Simulation summary

Within r2SCAN, Cd4ScAlO7 (space group P63/mmc, #194) (with the lattice vectors of Zn4ScAlO7) is found to have an avg. NN distance r_NN of 1.932 Å and a mean Cd-site bond distance (CN = 4) of 2.020 Å. Within r2SCAN+D3(BJ), β-acetonitrile (C2H3N) (+3% [010] uniaxial strain) is found to have a computed energy band gap of 6.75 eV. α-MnMoO4-type CrVO4 (space group C2/m, #12) was studied in LDA+U, where its net magnetic moment μ equals 0.50 Bohr magnetons per atom. Sn2BiNbO6 (space group R3, #146) (+1.5% [11-20] uniaxial strain) was studied in r2SCAN+rVV10, where its computed E_g (direct) equals 2.589 eV.